Within DFT-PBEsol, Lu3CuO6 in P-1 is found to have a B_0 of 164 GPa. MnP-type PdSi in Pnma was studied in PET-OMat-S (machine-learned potential) (remark: without LO-TO splitting), where its highest phonon wavenumber at q = 0 (without LO–TO splitting) equals 359 cm^-1.